At the HSE level, a Si dangling bond (backed by three C) with Sb in place of the Si near the interface of nitrided SiO2 on the polar faces of 4H-SiC (interface 1, nitrided SiO₂ against the Si face ((0001)) of 4H-SiC, 0.7 Å into the 4H-SiC) (remark: one site in one model; shallow levels aren't counted) shows a stable charge with the Fermi level at the VBM of 4H-SiC of 1 e and a stable charge with the Fermi level at the CBM of 4H-SiC of 0.00 e.